First-principles data

Crystal, Symmetry, Case, Theory, Remark, Result
I41md TaAs(001) on R-3c Ni3C(10-14), -, -, r²SCAN+rVV10, the work of separation and contact potential missed their lab checks, work of separation 2.93 J/m²; contact potential -0.48 eV
bismuth phosphate (10-10)/Ca4Sb2O(001) junction, -, -, r²SCAN+rVV10, -, work of separation 1.22 J/m²; interface dipole 1.22 eV
bixbyite In2O3, -, "As replacing O (AsO), in the growth regime where the defect forms most readily", r²SCAN with HSE06 band edges, further charges may be stable, formation energy with Fermi level at valence band top (charge +3) -2.81 eV; formation energy with Fermi level at valence band top (charge +2) -0.41 eV; formation energy with Fermi level at valence band top (charge +1) 1.17 eV
IrCuZn2, I4/mmm, 193Ir Mössbauer spectrum, r2SCAN meta-GGA, -, quadrupole splitting (Ir) 1.73 mm/s; field gradient Vzz (Ir) 11.2 ×10²¹ V/m²; field gradient's asymmetry (Ir) 0.00
Y2IrGa6, C2/m, -, r2SCAN meta-GGA, -, field gradient Vzz (Ir) 8.13 ×10²¹ V/m²; field gradient's asymmetry (Ir) 0.01; quadrupole coupling size (Ir) 160 MHz; highest NQR line (Ir) 80.2 MHz
YTi, Pbcm, -, r²SCAN with spin–orbit coupling, -, "orbital moments (spins along b, Y) -0.003 μB; orbital moments (spins along c, Y) -0.002 μB; orbital moments (spins along c, Ti) -0.014 μB"
CaSnS2F, P4/nmm, conduction electrons, r²SCAN with spin–orbit coupling, "The undoped crystal's own electrons and holes change the coefficient by 10 μV/K or more up to 10²¹ per cm³ at 300 K, up to 10²¹ at 600 K and up to 10²¹ at 900 K, and the second set's often at heavier doping and lower temperature too. Those values hang on the overlap, and on giving electrons and holes the same relaxation time. r2SCAN can close a real gap", Seebeck coefficient at 600 K (doping 1e+20 per cm³) -5 μV/K
Zr4FeRh, P4/mcc, -, r²SCAN with spin–orbit coupling, -, magnetic anisotropy constant -0.35 MJ/m³; magnetic anisotropy energy -0.26 meV per magnetic atom
Y2ZrNi2, Immm, -, r2SCAN meta-GGA, -, states at Fermi level 0.94 per eV per atom; unenhanced Sommerfeld coefficient 11.00 mJ/(mol K²)
Ba3CoON2, P4/mmm, -, r2SCAN meta-GGA, -, computed band gap 0.7 eV
Ca5Au2Ga2, Cmce, 197Au Mössbauer resonance, r2SCAN meta-GGA, -, quadrupole splitting (Au) -0.34 mm/s; field gradient Vzz (Au) -2.98 ×10²¹ V/m²; field gradient's asymmetry (Au) 0.69
Sr3InRhO6, R-3c, Fe replacing Rh (FeRh), r²SCAN with HSE06 band edges, -, unpaired electrons (charge -1) 4
bilayer with Bi2Te2S on top of palladium disulfide, -, -, HSE06 with a spin-orbit shift, -, computed lower sheet's gap 2.214 eV; computed upper sheet's gap 0.576 eV
TiIrAu, C2/m, -, r2SCAN meta-GGA, -, field gradient Vzz (Ir) -15.3 ×10²¹ V/m²; field gradient's asymmetry (Ir) 0.06
Cd(CH4N2S)2(SCN)2, P-1, holes in the valence band, r²SCAN with spin–orbit coupling, "The holes are so heavy that they may hop rather than move in bands, which the calculation assumes", highest power factor over relaxation time (300 K) 11 ×10¹⁰ W/(m K² s); highest power factor over relaxation time (900 K) 17 ×10¹⁰ W/(m K² s)
ML bismuth oxybromide contacted by ruthenium(10-10), -, -, r²SCAN+rVV10 with HSE06 band edges, "this method failed a lab check: a barrier's change between two contacts, against spectra", electron barrier -0.537 eV